Computed values

A metal with a share of the trapped electrons at interstitial H (charge -1; with two electrons trapped on metals) in amorphous InGaZnO4 was studied in r2SCAN ΔSCF (remark: not checked against measurements; a learned potential made the glass; some sites may ionize in a larger cell; some sites aren't minima in HSE06; most sites include a lasting rearrangement of the glass; most sites are probably less stable than at charge +1), where its scatter (1σ) of the core-level In 3d binding-energy shift (over 68 sites where that is In) equals 0.27 eV and its scatter (1σ) of the core-level Zn 2p binding-energy shift (over 24 sites where that is Zn) equals 0.32 eV.